DFT results

bixbyite In2O3, Al dopant on an In site neighboring a Mo dopant on an In site, charge +3, on the In site with 6 O at 2.18 Å and the In site with 6 O at 2.13 to 2.23 Å, atom: Mo with 6 O at 1.82 to 2.18 Å, part of the defect by r2SCAN ΔSCF (remark: such values missed their lab check, which had only other elements) → initial-state Mo 3d binding-energy shift with respect to the Mo_In defect with charge +3 -0.11 eV